We ran rev-vdW-DF2 on N2H4(ads) → NH2NH(ads) + H(ads) on Ru(0001) at a PF3 precoverage of 2.9 nm⁻² (1.02 nm² cell) and found that its TS N···H distance (bond cleavage) is 1.55 angstrom, its magnitude of the imaginary frequency at the transition state in the rigid-slab approximation is 1098 cm-1, its Bader charge on the adsorbate in the transition state (net) is -0.10 e and its E_ZPE(TS) − E_ZPE(IS) is -0.27 eV.